## C (space group Fd-3m), Mg on C's site, charge -1, spin 1/2, about C3v symmetry, nucleus: C with 4 C at 1.52 to 1.55 Å, 2.29 Å from the atom with the most spin, mean of 3 alike
HSE06 results
principal ¹³C hyperfine value (smallest in size): 28.9 MHz
principal ¹³C hyperfine value (middle in size): 29.3 MHz
principal ¹³C hyperfine value (largest in size): 46.1 MHz
core-polarization part of the isotropic ¹³C hyperfine coupling: -5.28 MHz

## 4H-SiC, Fe incorporated on the Si sublattice, 4H polytype, charge +2, spin 1, on the hexagonal site of Si, about C3v symmetry, nucleus: C with 1 Fe at 1.91 Å and 3 Si at 1.92 to 1.93 Å, 1.91 Å from the atom with the most spin
HSE06 results
remark: may be spin-contaminated
principal ¹³C hyperfine value (smallest in size): -6.44 MHz
principal ¹³C hyperfine value (middle in size): -6.44 MHz
principal ¹³C hyperfine value (largest in size): -25.9 MHz
core-polarization part of the isotropic ¹³C hyperfine coupling: 9.25 MHz